At the HSE06 level, Al-site Sb (Sb<sub>Al</sub>) in MgAl<sub>2</sub>O<sub>4</sub> (space group I4<sub>1</sub>/amd, No. 141) (1 of 8 replaced) shows a substitutional energy of 8.03 eV.